Computed values

calcite-type AlBO3 (R-3c), temperature: 300 by r²SCAN -> lattice contribution to the c-axis thermal conductivity at 300 K from Boltzmann transport theory at the r2SCAN level 42.55 W/m-K